Simulation summary

r2SCAN+rVV10 run on aminated m-HfO2(001) surface with bridging NH2 and bridging OH coverages of 3.8 and 3.8 nm⁻², respectively, surface O atom (bonded to 2 Hf, and to Hf of the adsorbate; accepting an H bond from O; 0.4 Å below the adsorbate-free surface's top heavy atom) beside the adsorbed product of the step N-H* + Hf(NMe2)4 → N-Hf(NMe2)3* + HNMe2, surface coverage 0.95 nm⁻² (remark: the surface is metastable, as it has a lower form; the product may have lower forms) finished: smallest bond length d(O–Hf) = 2.06 Å, longest O-Hf bond distance = 2.09 Å, r(O_surf–Hf_ads) = 2.23 Å, r(H···A) as hydrogen-bond acceptor from O–H = 1.79 Å